Compound & Symmetry & Theory & Result & experiment \\
\hline
TaLiOF$_4$ & P4/n & DFT-r2SCAN & formation energy -3.38 eV per atom & - \\
AuCsIBr$_2$ & I4/mmm & r²SCAN+rVV10 & energy separation between the highest and second-highest valence bands at the VBM k-point 0.52 eV; minimum interband spacing to the next-higher band over near-edge electron states 2.34 eV; minimum energy spacing between the highest and second-highest valence bands near the band edge 0.39 eV; magnitude of the exchange splitting of the conduction band edge 0.00 eV; depth of the highest opposite-spin valence state below the valence band maximum 0.00 eV; heavier-carrier mean m* 0.24 m₀ & - \\
W$_3$O$_{12}$B$_2$ & Cm & DFT-r2SCAN & formation energy -2.34 eV per atom & - \\
K$_2$SiH$_2$F$_4$ & Imm2 & evGW0 & calculated band-gap energy 10.28 eV & - \\
LuZr3 & Pm-3m & DFT-r2SCAN & mean atomic volume 24.3 Å3/atom & - \\
lithium bismuth sulfide Li$_3$BiS$_3$ & Pmn2$_1$ & r²SCAN+rVV10 & mean atomic volume 19.7 Å3/atom & - \\
MgTl intermetallic & R$\bar{3}$m & DFT-r2SCAN & total magnetic moment per atom 0.00 Bohr magnetons per atom & - \\
gadolinium tin bromide Gd$_2$SnBr$_2$ & P$\bar{3}$m1 & r²SCAN+rVV10 & maximum magnetic moment on an individual atom 7.08 μ_B; saturation magnetization 0.00 T; abs(P(E$_F$)) 0.0 %; energy advantage of parallel spin alignment over the best alternative arrangement -17 meV per magnetic atom & - \\
MgTeCl$_6$ & P$\bar{3}$1m & r²SCAN+rVV10 & total magnetic moment per atom 0.00 Bohr magnetons per atom & - \\
sodium copper indium sulfide NaCuIn$_2$S$_4$ & I$\bar{4}$2m & DFT-r2SCAN & total magnetic moment per atom 0.00 Bohr magnetons per atom & - \\
indium selenide In$_4$Se$_5$ & P3m1 & HSE06 with spin-orbit coupling & CBM spin splitting (HSE06) 154 meV; HSE06 band gap including spin-orbit coupling 0.92 eV; HSE06 spin splitting at the valence band maximum 27 meV; E$_g$^dir − E$_g$ (HSE06+SOC) 0.16 eV; HSE06 VBM valley splitting 27 meV & - \\
barium nickel hydride BaNi$_2$H$_6$ & P6/mmm & DFT-r2SCAN & ρ$_{calc}$ 4.88 g/cc; signed distance to the hull of all other phases (positive above) -27 meV atom⁻¹; crystal binding energy relative to isolated atoms 3.15 eV per atom; electronic DOS g(E$_F$) 0.27 per eV per atom & - \\
hafnium tin boride Hf$_2$SnB$_2$ & P$\bar{6}$m2 & DFT-r2SCAN & intrinsic resistivity at 300 K 8.4 μΩ-cm & - \\
Na$_2$ZnC$_2$O$_6$ & R$\bar{3}$ & DFT-HSE06 & calculated band-gap energy 5.74 eV & - \\
Lu3AlN & Pm-3m & DFT-r2SCAN & mean atomic volume 19.6 Å3/atom & - \\
lithium silver chromium oxide Li$_3$AgCr$_2$O$_8$ & C2 & the Bethe-Salpeter equation (on r²SCAN's bands) & lowest singlet exciton binding energy from the Bethe–Salpeter equation 1.122 eV; energy separation from S$_1$ to the first bright excitonic state 0.000 meV; first bright exciton's total oscillator strength 0.12 per nm³; polarization-maximized oscillator strength of the lowest bright excitonic transition 0.4 per nm³; exciton singlet–triplet splitting 266.0 meV & - \\
gallium sesquisulfide & R3m & r²SCAN, of the electrons alone & Δn 0.200; refr. index 2.508 & Ga2S3 (β, monoclinic, Cc): size of the birefringence 0.0239 (single crystal) \\
lithium thallium selenide LiTlSe & Pnma & a calculation of effective masses (r²SCAN on HSE06+D3's structure, without spin-orbit coupling) & ⟨m$_h$*⟩ 0.46 m₀; m*$_{DOS}$,e 0.64 m₀; effective electron mass m$_n$* in the direction of lowest mass 0.24 m₀; electron effective mass in the heaviest direction 0.67 m₀; vertical energy gap from the conduction band edge to the next band up 0.00 eV; hole DOS mass 0.88 m₀ & - \\
KAl(SeO4)2 & P-3 & DFT-r2SCAN & total magnetic moment per atom 0.00 Bohr magnetons per atom & - \\
LiRh2P2 & P-4m2 & DFT-r2SCAN & formation energy -0.73 eV per atom & - \\
gold aluminum chloride AuAlCl$_4$ & P$\bar{4}$2c & the Bethe-Salpeter equation (on r²SCAN's bands) & lowest singlet exciton binding energy from the Bethe–Salpeter equation 1.173 eV; energy separation from S$_1$ to the first bright excitonic state 0.000 meV; first bright exciton's total oscillator strength 0.97 per nm³; polarization-maximized oscillator strength of the lowest bright excitonic transition 1.4 per nm³; exciton singlet–triplet splitting 719.8 meV & - \\
cubic antiperovskite Sr$_3$AsN & - & DFT-HSE06 & calculated E$_g$ (direct) 1.22 eV & - \\
Cd$_3$Se$_2$Br$_2$ & P$\bar{4}$m2 & DFT-HSE06 & calculated E$_g$ (direct) 2.28 eV & - \\
CaCuSb & P63/mmc & DFT-r2SCAN & ρ$_{calc}$ 5.34 g/cc; signed distance to the hull of all other phases (positive above) -59 meV atom⁻¹; crystal binding energy relative to isolated atoms 3.63 eV per atom & - \\